DFT results

a 5-layer stack of WS2 in AbA BcB CaC AbA BaB stacking, sites lettered from the bottom, anions in capitals
functional: DFT-LDA
remark: not checked against measurements
mean electrostatic potential at layer 2's atoms minus layer 1's (from the bottom): -66.7 mV
mean electrostatic potential at layer 3's atoms minus layer 2's (from the bottom): -79.0 mV
mean electrostatic potential at layer 4's atoms minus layer 3's (from the bottom): -79.1 mV
mean electrostatic potential at layer 5's atoms minus layer 4's (from the bottom): -13.0 mV

a 5-layer stack of WSe2 in AbA CaC AbA BaB AcA stacking, sites lettered from the bottom, anions in capitals
functional: optB86b-vdW
remark: not checked against measurements
mean electrostatic potential at layer 2's atoms minus layer 1's (from the bottom): 57.2 mV
mean electrostatic potential at layer 3's atoms minus layer 2's (from the bottom): -48.6 mV
mean electrostatic potential at layer 4's atoms minus layer 3's (from the bottom): -1.7 mV
mean electrostatic potential at layer 5's atoms minus layer 4's (from the bottom): -57.7 mV

a 5-layer stack of BN in Ab Ca Bc Cb Ba stacking, sites lettered from the bottom, anions in capitals
functional: optB86b-vdW
remark: not checked against measurements
mean electrostatic potential at layer 2's atoms minus layer 1's (from the bottom): -117.8 mV
mean electrostatic potential at layer 3's atoms minus layer 2's (from the bottom): -141.5 mV
mean electrostatic potential at layer 4's atoms minus layer 3's (from the bottom): -1.0 mV
mean electrostatic potential at layer 5's atoms minus layer 4's (from the bottom): 114.4 mV

4-layer stack of H-MoTe2 in AbA BcB CaC AcA stacking, stacking sequence read from the bottom up, capital letters denote anions
functional: DFT-LDA
remark: not checked against measurements
mean electrostatic potential at layer 2's atoms minus layer 1's (from the bottom): -55.0 mV
mean electrostatic potential at layer 3's atoms minus layer 2's (from the bottom): -66.3 mV
mean electrostatic potential at layer 4's atoms minus layer 3's (from the bottom): -15.8 mV

a 6-layer stack of MoS2 in AbA BcB CaC AbA BcB CaC stacking, sites lettered from the bottom, anions in capitals
functional: DFT-LDA
remark: not checked against measurements
mean electrostatic potential at layer 2's atoms minus layer 1's (from the bottom): -68.8 mV
mean electrostatic potential at layer 3's atoms minus layer 2's (from the bottom): -83.4 mV
mean electrostatic potential at layer 4's atoms minus layer 3's (from the bottom): -83.2 mV
mean electrostatic potential at layer 5's atoms minus layer 4's (from the bottom): -83.3 mV
mean electrostatic potential at layer 6's atoms minus layer 5's (from the bottom): -96.8 mV